r2SCAN run on LuSc₂WRu₄ (421) surface (space group P4/mmm) finished: surface energy = 2.46 J/m2
r²SCAN+rVV10 run on YCdScTe4 (space group Imma), (211) surface finished: surface energy = 0.58 J/m2
r²SCAN+rVV10 run on SiHSeF (space group Pm), (101) surface finished: surface energy = 0.14 J/m2
r2SCAN run on K₃Cu₃W₂S₇ (100) surface (space group P2₁) finished: surface energy = 0.04 J/m2
r2SCAN run on HgZn4S5 (space group I-4), (211) surface (remark: may be polar) finished: surface energy = 0.65 J/m2
r2SCAN run on CuGa₅O₈ (111) surface (space group F4̄3m) finished: surface energy = 1.04 J/m2
r2SCAN run on CrSi₂N₄ (011̄2) surface (space group R3m) (remark: may be polar) finished: surface energy = 2.68 J/m2
r2SCAN run on La₁₁Al₁₂O₃₅ (011) surface (space group Amm2) finished: surface energy = 1.37 J/m2
r²SCAN+rVV10 run on CuCdBeAlTe₄ (121) surface (space group I4̄) finished: surface energy = 0.62 J/m2
r2SCAN run on Sc₃BO₆ (011) surface (space group Pnma) finished: surface energy = 1.48 J/m2
r²SCAN+rVV10 run on UNF3 (space group R-3c), (11-23) surface finished: surface energy = 0.65 J/m2
r²SCAN+rVV10 run on ordered CsIn₀.₅Ga₀.₅F₃ (011̄2) surface (space group R3) (remark: perhaps lowered by a distortion) finished: surface energy = 0.34 J/m2